When R-3m RbNdO2 (10-14)/I-42d CuGaS2 (110) is calculated with r2SCAN+rVV10 with HSE06 band edges (remark: 4f levels left out), the valence band lineup (RbNdO2 measured from CuGaS2) is -0.636 eV and the conduction band lineup (RbNdO2 measured from CuGaS2) is 1.97 eV.

We ran r2SCAN+rVV10 on the BeO (11−20)/Ir (001) interface (remark: this method failed a lab check: a work of adhesion's change between two substrates) and found that its work of separation is 1.09 J/m², its work of adhesion Wad (at most 2γ_metal) is 1.09 J/m² and its θc is 134 degrees.

We ran HSE06 with spin–orbit coupling on ZnSe0.3125Te0.6875/ZnSe on ZnSe0.8125Te0.1875(001) and found that its conduction band lineup (ZnSe measured from ZnSe0.3125Te0.6875) is -0.409 eV, its valence band lineup (ZnSe0.3125Te0.6875 measured from ZnSe) is 0.854 eV, its calculated Eg(ZnSe0.3125Te0.6875) is 1.78 eV and its calculated Eg(ZnSe) is 2.22 eV.

When Pmc21 ScAlN2(100) [wurtzite (11-20)] on R-3m LaCuO2(01-12) is calculated with r2SCAN+rVV10, the work of separation is 1.51 J/m², the shortest interatomic distance across the interface is 1.82 Å and the interfacial dipole is 1.46 eV.